DFT results

compound & space group & case & theory & result \\
\hline
Na2V2As2O & I4/mmm & - & DFT (r2SCAN) & net magnetic moment 0.0 μB per atom \\
Ba3Ni2O6 & I4/mmm & neutral oxygen vacancy, O-rich growth conditions & DFT (r2SCAN) & formation energy 0.4 eV \\